SCAN+rVV10 gives a (010) slab of CsRb₄Br₅ in Immm, no. 71 (10.4 Å thick film) an EA of 1.26 eV.

r2SCAN+D3(BJ) predicts that a (112̄0) slab of BiInO₃ in R3c, no. 161 (8.8 Å thick film) has a valence band maximum below the vacuum level of 6.10 eV.

HSE06 hybrid DFT predicts that a P substitutional on Sn in LiNbO3-type ZnSnO₃ (1 out of 8) has a calculated largest spacing between adjacent energy levels near the Fermi level of 2.643 eV and a calculated gap between the highest occupied and lowest unoccupied levels of 0.000 eV. In experiments on undoped ZnSnO3 (R3c), the band gap is 3.4 eV.

r2SCAN+SOC gives a neutral Ag-on-Sc antisite defect in La₂ScAg in P4mm, no. 99 (cell size N_atoms = 32) a DOS near EF (about ±0.4 eV) of 1.247 states/eV per atom.

r2SCAN meta-GGA predicts that the (100) surface of In2TeS4 in I4/m (14.5 Å film) has a valence band maximum below the vacuum level of 6.31 eV.

DFT (PBEsol) predicts that Sn₂GeSe₃ in P3m1, no. 156 has a softest optical mode frequency at q = 0 (negative if unstable) of 14.37 cm⁻¹.

PET-OMAD-S (machine-learned potential) gives a (001) slab of Ca₂AgN in Cmcm, no. 63 (7.3 Å thick film) a specific surface energy of 0.59 J m⁻².

HISS predicts that the (110) surface of HfV2O6 in C2/m (9.7 Å film) (remark: doubtful: it includes the strain energy of another functional's geometry) has a specific surface energy of 1.06 J m⁻².

r2SCAN meta-GGA gives a neutral Mg-on-Zn antisite (site 1 of 2) in MgCdZn6O8 in P3m1 (32-atom cell, from the pure elements) a defect formation enthalpy ΔHf of -2.46 eV.

r2SCAN meta-GGA predicts that Ti₃Au₄ in I4/mmm, no. 139 has a volume of 16.9 A^3/atom.

HISS predicts that Zr2Al2Si2C5 in R-3m has a C33 of 345.1 GPa, a C44 of 173.6 GPa and a VRH Poisson's ratio of 0.202.

HISS predicts that AmP in Fm3̄m, no. 225 has a calculated energy gap of 0.00 eV.

HSE06 hybrid DFT predicts that Y2AlGaO6 in P21/c has a volume of 10.6 A^3/atom.

HSE06 hybrid DFT gives the (100) surface of beta-MoGe2 in I4/mmm (8.2 Å film) a calculated energy gap of 0.00 eV. In experiments on bulk MoGe2 (phase not stated), the band gap is 0 eV (metallic, no gap).

r2SCAN meta-GGA predicts that a neutral Sc vacancy defect (3-fold site) in Sc₃GeN₂ in P6₃/mmc, no. 194 (cell size N_atoms = 36) has an average displacement of first-nearest-neighbor atoms away from the defect site of 0.212 angstrom and a largest atomic shift in the host crystal of 0.214 angstrom.

r2SCAN meta-GGA predicts that a neutral In vacancy defect (site 2 of 3) in In₅Sn₂Bi₄ in P2/m, no. 10 (33-atom host supercell, chemical potentials taken from the elemental phases) (remark: doubtful: it includes the strain energy of another functional's geometry) has a defect formation enthalpy ΔHf of -0.23 eV.

DFT (PBEsol) predicts that a Mg substitutional on Al in Ta₃AlC₂ MAX phase (1 out of 8) has a DOS near EF (about ±0.4 eV) of 0.242 states/eV per atom.

rev-vdW-DF2 predicts that a neutral Si-on-Au antisite defect in BaAu₂SiSe₄ in I222, no. 23 (32-atom host supercell, chemical potentials taken from the elemental phases) (remark: doubtful: it includes the strain energy of another functional's geometry) has a defect formation enthalpy ΔHf of 1.69 eV.

DFT (PBEsol) predicts that a Te substitutional on Br (site 4 of 5) in Y₆NiBr₁₀ in P1̄, no. 2 (1 out of 20) (remark: doubtful) has a cell spin magnetic moment of 0.499 μ_B and a maximum spin magnetic moment on a single atom of 0.024 μ_B.

r2SCAN meta-GGA predicts that a neutral B interstitial in Sc2NiIn8 in P4/mmm (33-atom cell) has a largest atomic shift in the host crystal of 0.306 angstrom.

r2SCAN meta-GGA predicts that the (110) surface of BaSrAl2 in Cmcm (4.4 Å film) has a mean nearest-neighbour distance of 2.957 angstrom, a z_max − z_min of the slab's atomic positions of 4.205 angstrom and a shortest interatomic distance of 2.538 angstrom.

DFT-LDA predicts that NbPtSi in Pnma, no. 62 has a DOS near EF (about ±0.4 eV) of 0.576 states/eV per atom.

HSE06 hybrid DFT predicts that NaAg₂Cl₃ in I4/mmm, no. 139 has a calculated direct gap Eg,dir of 4.379 eV.

DFT (PBEsol) predicts that a neutral Ge vacancy (site 2 of 7) in Ge7SiC4 in P3m1 (36-atom cell) has a DOS near EF (about ±0.4 eV) of 0.154 states/eV per atom.